DFT results

When Zr₉CsO₆N₆ (P6̄2m) is calculated with r2SCAN, the heat of formation is -2.5 eV per atom.